First-principles data

r2SCAN meta-GGA gives PaNi in Cmcm a theoretical band gap of 0.0 eV.
r²SCAN+rVV10 gives Li3LuF6 in C2/m a formation energy of -3.6 eV/atom.
HSE06 hybrid DFT gives chalcopyrite copper gallium sulfide a net magnetic moment of 0.0 μB/atom.
r2SCAN meta-GGA predicts that orthorhombic Sc<sub>3</sub>IF<sub>8</sub> in Amm2 has a volume of 20 Å³/atom.
DD-r²SCANH with spin-orbit coupling predicts that trigonal MgAs<sub>2</sub>O<sub>6</sub> in P-31m has a theoretical band gap of 6.9 eV.
r²SCAN+rVV10 predicts that monoclinic ScI<sub>3</sub>Cl<sub>2</sub> in C2/m has a volume of 33 Å³/atom.
DFT (PBEsol) gives Ca2Mg4Zn5 in Ibam a net magnetic moment of 0.0 μB/atom.
HSE06 hybrid DFT gives Na2PtS2 in Immm a theoretical least direct gap of 2.66 eV.
r2SCAN meta-GGA gives orthorhombic PbBa<sub>2</sub> in Pnma a net magnetic moment of 0.0 μB/atom.
PBEsol, from the optical spectrum gives hexagonal BeTaB in P-6m2 (wavelength: 633, thickness: 10) a plasma energy of the free electrons of 1.88 eV.
r2SCAN meta-GGA predicts that NaHfF5 in Pnma has a volume of 14 Å³/atom.
r²SCAN+rVV10 gives tetragonal SnInNa<sub>2</sub> in P4/mmm a share of sunlight that a flat surface absorbs of 24 %, a plasmonic quality −ε1/ε2 at 633 nm of 3.37, a reflectance at 633 nm of 66 %, a transmittance of daylight through a film 10 nm thick of 56 % and a contrast of the reflectance between polarisations at 633 nm of 77 points.
r2SCAN meta-GGA predicts that tetragonal scheelite bismuth vanadate in I4<sub>1</sub>/a has a hole mass in the heaviest direction of 1.86 mₑ, a holes' distance to the next band at their edge of 0.75 eV, an electrons' least distance to the next band, among the states near their edge of 0.34 eV, a holes' least distance to the next band, among the states near their edge of 0.48 eV, a distance from the electrons' edge to the other spin's of 0.00 eV and a distance from the holes' edge to the other spin's of 0.00 eV.
r2SCAN meta-GGA predicts that orthorhombic SnPtSe in Pca2<sub>1</sub> has a static dielectric constant of 27.
r²SCAN, quasi-harmonic to first order gives tetragonal Co<sub>5</sub>Mg<sub>2</sub>SiB<sub>2</sub> in P4/mbm a mean linear thermal expansion at 300 K by r2SCAN of 8.7 10⁻⁶/K, a mean linear thermal expansion from 300 to 1000 K by r2SCAN of 10.1 10⁻⁶/K, a mean Grüneisen parameter at 300 K by r2SCAN of 1.59 and a thermal pressure coefficient at 300 K by r2SCAN of 5.27 MPa/K.
PBEsol, Reuss's bound at 300 K predicts that hexagonal BiBa<sub>3</sub>N in P6<sub>3</sub>/mmc has a Reuss bulk modulus at 300 K by PBEsol of 26.3 GPa.
r²SCAN+rVV10 predicts that Dy4MgO4Cl6 in R-3m has a volume of 20 Å³/atom.
rev-vdW-DF2 gives CsClF in I4/mmm a volume of 28 Å³/atom.
r2SCAN meta-GGA predicts that rhombohedral Rb<sub>3</sub>TeO<sub>3</sub>F<sub>3</sub> in R3 has a density of 4.26 g/cm³, an energy above competing phases of -9 meV/atom and a cohesive energy of 3.70 eV/atom.
r2SCAN meta-GGA gives triclinic Ag<sub>4</sub>TeSe<sub>3</sub>S<sub>4</sub> in P1 a net magnetic moment of 0.0 μB/atom.
DD-RSH-CAM with spin-orbit coupling predicts that trigonal Ag<sub>2</sub>BaTe<sub>2</sub> in P-3m1 has a theoretical excess of the least direct gap over the band gap by DD-RSH-CAM of 0.00 eV.
r2SCAN meta-GGA gives hexagonal Be<sub>3</sub>RaO<sub>4</sub> in P-62c a mean electron effective mass of 0.43 m_e.
the Wannier-Mott model (on r²SCAN's masses and permittivity) predicts that trigonal LiSiS in P-3m1 has a radius of the exciton by the Wannier-Mott model of 24.7 Å and a binding energy of the exciton by the Wannier-Mott model of 0.045 eV.
HSE06 hybrid DFT gives trigonal PtBa<sub>2</sub>Cl<sub>2</sub> in P-3m1 a theoretical least direct gap of 3.16 eV.
r2SCAN meta-GGA gives cubic RhYb<sub>2</sub>H<sub>6</sub> in Fm-3m a density of 8.37 g/cm³, an energy above competing phases of 73 meV/atom, a cohesive energy of 3.24 eV/atom and a states at Fermi level of 0.30 per eV per atom.
r2SCAN meta-GGA gives L12 Ga<sub>3</sub>Sc in Pm-3m a phonon-limited resistivity at 300 K of 13 μΩ cm.
r²SCAN+rVV10 with independent particles and HSE06's gap predicts that trigonal GaInHgSe<sub>2</sub> in P3m1 has an electronic permittivity by independent particles of 7.77, a spread of the onset of absorption between polarisations of 0.92 eV, a limiting solar efficiency of a film 500 nm thick of 25.9 % and an absorption coefficient at 589 nm of 1.98 per μm.
HSE06 hybrid DFT predicts that tetragonal Ca<sub>2</sub>KCs<sub>2</sub>F<sub>7</sub> in I4/mmm has a net magnetic moment of 0.0 μB/atom.
r2SCAN meta-GGA gives HfCo2Si2 in I4/mmm a density of 8.96 g/cm³, an energy above competing phases of -11 meV/atom, a cohesive energy of 5.72 eV/atom and a states at Fermi level of 0.40 per eV per atom.
phonons alone in r²SCAN, at 300 K gives rhombohedral BeLi<sub>2</sub>Si in R-3m a mean free path of electrons at 300 K in r2SCAN of 16.0 nm.
r²SCAN+rVV10 predicts that cubic BaSb<sub>3</sub> in Pm-3m has a density of 6.87 g/cm³, an energy above competing phases of 193 meV/atom, a cohesive energy of 3.16 eV/atom and a states at Fermi level of 0.49 per eV per atom.
HSE06 hybrid DFT gives TaHS2 in P63/mmc a theoretical least direct gap of 2.82 eV.